TaNb2Mo8 [C2/m, monoclinic], +2% equibiaxial strain in (001) by r²SCAN -> D(E) averaged from about 0.4 eV below to about 0.4 eV above EF 0.506 states/eV per atom, energy difference ΔE with respect to the unstrained lattice 13.77 meV atom⁻¹, avg. in-plane stress (+ = tension) 6.865 GPa
Si2HCl5 [P2_1/c, monoclinic], at 1.5 GPa by PET-MAD-S 1.6+D3(BJ) (machine-learned potential) -> wavenumber of the lowest-lying optical phonon at the Brillouin zone centre (negative if imaginary) 27.84 cm⁻¹
SrZrTeO6 [P312] by r²SCAN -> elastic constant C13 52.52 GPa, elastic constant C33 95.23 GPa, elastic constant C44 39.98 GPa, Poisson's ratio (Voigt–Reuss–Hill average) 0.299, vL (polycrystal) 5.581 km/s, transverse wave speed cT in a polycrystalline solid 2.990 km/s
V3Nb2 [R-3m] by SevenNet-l3i5 (machine-learned potential) -> elastic constant C44 24.41 GPa, Poisson's ratio (Voigt–Reuss–Hill average) 0.447, vL (polycrystal) 5.165 km/s, transverse wave speed cT in a polycrystalline solid 1.599 km/s, Debye temperature from elastic constants 218.3 K
AgSbO2 [R-3m, rhombohedral] by PBEsol -> D(E) averaged from about 0.2 eV below to about 0.2 eV above EF 1.058 states/eV per atom, avg. Fermi velocity vF 2.686 10⁵ m/s
Mn2CoPt2Pd3 [Amm2, orthorhombic], at 20 GPa by PBEsol+DMFT -> largest long-lived d-shell local moment in the paramagnetic state 3.667 μB, maximum instantaneous local moment of a d shell 3.812 μB
SnGe3Te4 [Pmmm] by r²SCAN -> ΔHf 0.0 eV/atom
IrCo3Ni [Imm2], +1% biaxial strain in the (010) plane by PET-OMat-S (machine-learned potential) -> volume per atom 12 Å³/atom